Computed values

transition-state theory on r2SCAN on r2SCAN+rVV10 geometries predicts that one HCl molecule in SiO2 glass with six Si atoms per OH group (represented by Si36O75H6) (remark: not checked against measurements; the glass is a bond-switching model; may hold only below about 10^5 Pa; uncertain by an order of magnitude or more; a real film may be far more permeable; in some cells the top is approximate, as no saddle converged, or a lower path may be missing) has a log10 permeability in mol/(m s Pa) at 25 °C (dilute-gas limit, median of 5 cells) of -32.9.
transition-state theory on r2SCAN+rVV10 gives one CH4 molecule in H-containing amorphous SiOCN (11 at.% H, simulated as Si40O40N18C10H14) (at one cell's bottleneck, in a ring of 11 Si, 2 C, 2 N and 7 O atoms, centred 2.29 Å from the nearest atom of the undisturbed glass, closest contact H to H 1.88 Å) (remark: not checked against measurements; the glass is a bond-switching model; may hold only below about 10^5 Pa; uncertain by an order of magnitude or more; a real film may be far more permeable) a log10 permeability coefficient (mol m⁻¹ s⁻¹ Pa⁻¹) for that cell at 25 °C, dilute gas of -22.1.